Simulation summary

- reduced-density amorphous InGaZnO4 (ρ = 5.24 g cm⁻³), O atom (neighbours Ga at 1.81 Å (which has 4 O), In at 2.06 Å (5 O), In at 2.11 Å (6 O); 2.13 Å from the defect) at an O vacancy (charge +2; the missing O was bonded to 1 In, 1 Ga and 1 Zn; nearest metals Ga at 2.4 Å, In at 2.5 Å, Zn at 2.6 Å, Ga at 2.8 Å and Zn at 3.3 Å): r2SCAN (remark: such values missed their lab check; a learned potential made the glass) oxygen-17 quadrupolar coupling C_Q 5.27 MHz, asymmetry η_Q of the quadrupole coupling tensor 0.18
- thermal atomic layer deposition of copper on the Cu(111) surface using [Cu(iPr-amd)]2 followed by B2H6, doses: 10 Pa for 2 s then 100 Pa for 10 s, with 5 s purges, iPr-amd: N,N'-diisopropylacetamidinate: a mean-field microkinetic model on optB88-vdW//rev-vdW-DF2 (worse than guessing on published processes) (remark: this model missed its lab check; the precursor already loosens a ligand as it lands; the model has no sink for the precursor's carbon, so any that stays limits growth; unlimited, CVD-like growth from an endless supply of gas, with solid B favoured) net growth per cycle of copper at a deposition temperature of 200 °C 440 atoms/nm², net growth per cycle of copper at a deposition temperature of 300 °C 8400 atoms/nm², net growth per cycle of copper at a deposition temperature of 400 °C 55000 atoms/nm²
- non-crystalline In–Ga–Zn oxide with [In]:[Ga]:[Zn] = 4:1:1, O vacancy holding one H (charge 0; as H on metal; the missing O was bonded to 3 In; nearest metals In at 1.9 Å, In at 2.3 Å, In at 2.8 Å, In at 3.1 Å and Ga at 3.1 Å): LAK on r²SCAN geometries (remark: not checked against measurements; a learned potential made the glass; the structure isn't a minimum in HSE06; this form is never the stable one in HSE06) square root of the second central moment of the full EPR spectrum due to In, Ga and H hyperfine interactions 209.6 mT, rms EPR linewidth ΔB_rms (whole pattern, In, Ga and H hyperfine structure, top-contributing nucleus left out) 45.3 mT, spin PR (fraction of the ~170-atom supercell) 0.046
- CH3C(O)2CHCO_ads on rhodium (100): rev-vdW-DF2 net atoms-in-molecules (AIM) charge of the adsorbate -1.34 e, adsorption-induced work function change at a coverage of one adsorbate per 1.16 nm² -0.30 eV, highest unscaled harmonic adsorbate frequency ω_max 3041 cm-1
- polar o-phase (Pca21) ZrO2 (001) film with 6 layers of metal ions and vacuum on both sides, bulk P ∥ c, 1 HCl/face taken up in a 27 Å² cell, P+ and P− faces as cut: HSE06 on r²SCAN+rVV10 geometries (remark: not checked against measurements; the film left that phase as it relaxed, and what it became depends on the search; sensitive to the arrangement of H; the k-mesh can miss a band edge) EA of the positively polarized surface 3.80 eV
- near-interface Si dangling-bond defect (two Ge neighbors, one O neighbor) in HfO2/SiO2/strained Si0.75Ge0.25(001) (lattice-matched in plane to Si), 0.4 Å into the Si0.75Ge0.25 from interface 4, the lower (001) face of Si0.75Ge0.25 against SiO2, total charge 0, reaction: Si-H + HCl → Si-Cl + H2: HISS (remark: one path at one site in one model; not checked against measurements) ΔE(∞), reactants and products each at infinite separation -0.72 eV
- Re (rhenium) (No. 194), fully relaxed (0001)[2-1-10] shear deformation: r2SCAN (remark: in r2SCAN the structure is unstable, or nearly so, even before it's strained) strain energy at 14% shear strain 135.4 meV/atom, strain energy at 17.5% shear strain 189.7 meV/atom
- GB diffusion of Ti in the Σ5 (310)[001] symmetric tilt GB of fcc Ir: RPBE (remark: the same calculation in r2SCAN missed its lab check; may depend on the cell's width) activation enthalpy of diffusion in the [1-30] direction, including any defect formation enthalpy 2.33 eV, activation energy in the easiest direction minus the bulk value -1.89 eV, ΔQ + E_seg for the direction of lowest activation energy, with ΔQ = Q_gb − Q_bulk -2.10 eV
- Hf(CpH)Cl adsorbed on Hf/N-terminated HfN(100): rev-vdW-DF2 (remark: this method missed its lab check) reaction energy to form it from solid hafnium and gaseous CH4, HCl and H2 2.41 eV
- zinc-blende aluminum arsenide, Zn diffusing interstitially, path: the lowest for long-range travel, charge 0: r2SCAN (remark: not checked against measurements) E_mig 1.03 eV
- diamond-cubic germanium, N-Si pair (NGe–SiGe), at the measured lattice, charge -1, Cs symmetry, local vibrational mode: the 3rd highest of 5, mainly a stretch of Ge-Si: r2SCAN harmonic wavenumber ν̃ 374 cm-1, vibrational wavenumber in the harmonic approximation using a cell with 64 sites and a single k point 382 cm-1, harmonic LVM frequency ω with ³⁰Si instead of ²⁸Si as the defect Si atom 364 cm-1
- Se-site Si in free-standing 1T-ZrSe2 single layer: r²SCAN+rVV10 (remark: depends on the cell's size; a carrier spreads over the cell; such values missed their lab check) trap level E_t − E_v (2-/0) 0.82 eV, trap depth E_c − E_t (2-/0) 0.03 eV, (0/-2) transition level referenced to vacuum -5.17 eV